Computed values

orthorhombic Ag2HgS2SnTe2 (Fmm2) by DFT-r2SCAN => lattice constant a 8.486 angstrom, unit-cell parameter b 8.909 angstrom, unit-cell parameter c 12.34 angstrom